[r2SCAN] low-density non-crystalline InGaZnO4 (mass density 4.75 g/cm³), In atom (neighbours O at 2.07, 2.08, 2.15, 2.18 and 2.36 Å; nearest metal Zn at 3.04 Å; 2.5 Å from the defect) at an O vacancy (charge +1; the missing O was bonded to 2 In and 1 Zn; nearest metals In at 2.0 Å, In at 2.5 Å, Zn at 2.7 Å, Ga at 3.3 Å and In at 3.6 Å) (remark: not checked against measurements; a learned potential made the glass; this method's Ga and In couplings were 30 to 70% too small in two measured radicals; the isotropic part lacks core polarization; this form is never the stable one in HSE06): isotropic hyperfine parameter a for In-115 = 21.2 MHz, weakest principal hyperfine coupling to the indium-115 nucleus = 17.4 MHz, intermediate-magnitude principal value of the ¹¹⁵In hyperfine tensor = 18.6 MHz, principal hyperfine parameter Aii of ¹¹⁵In (largest in magnitude) = 27.7 MHz